First-principles data

formula & system & method & remark & log10 prefactor (s⁻¹, incl. ZPE term, 25 °C) & intrinsic rate constant at 400 °C with the molecule in place at the bond (log10 of the value in s⁻¹) & log10 of the reaction rate per bond in s⁻¹ at 400 °C, in equilibrium with the gas at 1 bar & log10 prefactor (s⁻¹, incl. ZPE term, 400 °C) & intrinsic rate constant at 900 °C with the molecule in place at the bond (log10 of the value in s⁻¹) & log10 of the reaction rate per bond in s⁻¹ at 900 °C, in equilibrium with the gas at 1 bar \\
\hline
non-crystalline SiOₓ of composition x = 1.5 (Si₄₄O₆₆ cell) & reaction Si-O + NH3 → Si-NH2 + H-O of one molecule with one Si-O bond, cleavage of one 1.63 Å bond selected for a low-lying TS, attacked Si coordinated to 3 O and 1 Si, departing O to 2 Si, bond angle 157° at that O & transition-state theory on r2SCAN+rVV10 & not checked against measurements; the glass is a bond-switching model; the highest of 2 saddles; a higher saddle may lie on the way; no tunnelling or back reaction & 11.9 & 2.4 & -2.4 & 11.7 & 6.3 & 0.7 \\
hydrogenated amorphous silicon carbide (a-SiC:H, 42 at.% H, Si₄₀C₄₄H₆₀ cell) & reaction Si-C + HCl → Si-Cl + H-C of one molecule with one Si-C bond, site picked for a low product: 1.89 Å bond, attacked Si coordinated by 4 C, leaving C coordinated by 1 H and 3 Si at 84°, 113°, 116° to the bond & transition-state theory on r2SCAN+rVV10 & not checked against measurements; the glass is a bond-switching model; no tunnelling or back reaction & 14.0 & 2.3 & -5.6 & 13.4 & 6.8 & -0.7 \\